First-principles data

Task: estimate the TPSS result for Co$_{4}$Nb$_{3}$TaP$_{4}$ in Pm.
Answer: computed energy band gap 0.00 eV